Computed values

compound & symmetry & system & functional & remark & core-level Ge 2p binding-energy shift (relative to the perfect crystal) [eV] \\
\hline
zincblende SiGe & - & O(i)–Ga(Si) complex, an ordered alloy, charge -1, atom: Ge with 1 O at 1.82 Å, 2 Si at 2.36 to 2.37 Å and 1 Ga at 2.39 Å, 1.8 Å from the defect & r2SCAN ΔSCF & such values missed their lab check; one k-point can split like atoms by about 0.3 eV; it made Ge-O's shifts about four times too small & -0.28 \\
diamond-cubic Ge & Fd-3m & Bi on Ge's site next to C on Ge's site, at the measured lattice, charge +1, atom: Ge with 1 C at 2.08 Å and 3 Ge at 2.48 to 2.50 Å, 2.1 Å from the defect & HSE06 ΔSCF on r2SCAN geometries & such values missed their lab check; one k-point can split like atoms by about 0.3 eV & 0.56 \\